Calculated properties

At the HSE06 hybrid DFT level, an N vacancy plus O close to the interface between SiO2 and a polar face of Al0.25Ga0.75N (in Al0.25Ga0.75N, 1.3 Å from the metal-polar Al0.25Ga0.75N(0001)/SiO2 interface (no. 1)) (remark: one site in one model; this method missed its lab check) shows an isotropic hyperfine coupling constant A_iso of the 69Ga nucleus with the most spin density, charge state 0 of 5081.6 MHz.